Calculated properties

Calculations on GaB2N2P (space group I-4m2) with DFT-LDA (remark: doubtful) yield an ε∞ (isotropic average) of 7.482 and a static refractive index n(0) averaged over directions of 2.735.